Calculated properties

r2SCAN on r2SCAN+rVV10 geometries gives a C atom (bonded to 3 H and C; C-C 1.53 Å; one of 3 alike) of intact adsorbed Hf(NEtMe)4 on fluorinated monoclinic HfO<sub>2</sub>(-111) surface (18.3 F/nm²) (coverage 0.76 per nm²) (remark: the surface is metastable, as it has a lower form; a bond of the surface opens) a Bader charge of C (ground state) of 0.06 e, a Bader charge of C (with the core hole, counting its charge) of -1.09 e, an adsorbate's gain of Bader electrons with the core hole (which overstates the charge transfer) of 0.07 and a range of the initial-state C 1s shifts over the like atoms (highest less lowest) of 0.36 eV. r2SCAN on r2SCAN+rVV10 geometries predicts that a C atom (bonded to 2 H and 2 C) of intact adsorbed Si(nPr)(OMe)3 on Ru(0001), with a quarter layer of O in hcp hollows (2×2) (coverage 0.57 per nm²) has a Bader charge of C (ground state) of 0.02 e, a Bader charge of C (with the core hole, counting its charge) of -1.06 e and an adsorbate's gain of Bader electrons with the core hole (which overstates the charge transfer) of 0.25. r2SCAN on r2SCAN+rVV10 geometries gives a C atom (bonded to 2 H, C and Ga, and to Al of the surface) of intact adsorbed GaEt3 on AlN(10-10) (clean surface) (coverage 1.08 per nm²) (remark: at best metastable, as a reacted form is lower) a Bader charge of C (ground state) of -0.71 e, a Bader charge of C (with the core hole, counting its charge) of -1.34 e and an adsorbate's gain of Bader electrons with the core hole (which overstates the charge transfer) of 0.20. r2SCAN on r2SCAN+rVV10 geometries gives a surface C atom (bonded to 3 H, and to C of the adsorbate; 1.0 Å below the adsorbate-free surface's top heavy atom) beside reacted CH2 (turned into C2H5 (with CH3 from the slab, on Si)) on α-cristobalite SiO<sub>2</sub>(101) surface with 2.4 OSi(CH3)3 and 2.4 OH groups per nm² (coverage 0.61 per nm²) (remark: one of several forms of this termination; other products may be lower) a Bader charge of C (ground state) of 0.01 e and a Bader charge of C (with the core hole, counting its charge) of -1.08 e. r2SCAN on r2SCAN+rVV10 geometries predicts that a C atom (bonded to 3 H and C; 4.3 Å above the adsorbate-free surface's top heavy atom; one of 2 alike) of intact adsorbed SiH3(NiPr2) on bare β-Si<sub>3</sub>N<sub>4</sub> (0001) surface (coverage 0.67 per nm²) (remark: the surface is metastable, as it has a lower form; at best metastable, as a reacted form is lower) has a Bader charge of C (ground state) of -0.02 e, a Bader charge of C (with the core hole, counting its charge) of -1.10 e and an adsorbate's gain of Bader electrons with the core hole (which overstates the charge transfer) of 0.15. r2SCAN gives a titanium–hydrogen defect pair (Ti<sub>Si</sub>–H<sub>i</sub>) in 4H-silicon carbide (4H polytype, charge -1, on the Si site with 4 C at 1.88 to 1.89 Å) a Bader charge of C (mean over 3 atoms 2.0 Å from the defect's centre) of -2.52 e, a Bader charge of Si (mean over 3 atoms 2.3 Å from the defect's centre) of 2.75 e, a Bader charge of C (one atom 2.8 Å from the defect's centre) of -2.72 e, a Bader charge of C (mean over 2 atoms 2.9 Å from the defect's centre) of -2.72 e, a Bader charge of C (one atom 3.0 Å from the defect's centre) of -2.61 e and a Bader charge of Si (mean over 3 atoms 3.2 Å from the defect's centre) of 2.74 e.